First-principles data

LaCu2Sb2 in Cmcm
functional: r2SCAN meta-GGA
formation energy per atom: -0.61 eV/atom

Ga2S3 in Imm2
functional: a model fitted to full electron-phonon transport (PBEsol, on bands fitted to HSE06's)
optimal orientation-averaged n-type S²σ from a model fitted to full e-ph matrix elements: 3.9 μW/(cm K²)